Simulation summary

[MACE-MPA-0 (machine-learned potential)] ordered Cs₀.₈Li₀.₂I (R3̄m, #166): mean atomic volume = 51.3 Å³ per atom